[r2SCAN] Rb2CaCl2I2 in I4/mmm, neutral Rb-on-Ca antisite, 35-atom cell, from the pure elements: ΔEf = 4.6 eV
[r²SCAN+SOC] Ir4InSe8 in I-4m2, Ru substituting for Ir, 1 in 8 (remark: doubtful: it includes the strain energy of another functional's geometry): energy of substitution = 0.3 eV